Computed values

LiCuS (space group P-42m)
functional: PBE0
theoretical E_gap: 2.81 eV
experimental value: LiCuS (phase not stated): optical gap = 2.0 eV (assuming indirect transition, sputtered film, optical transmission and reflection)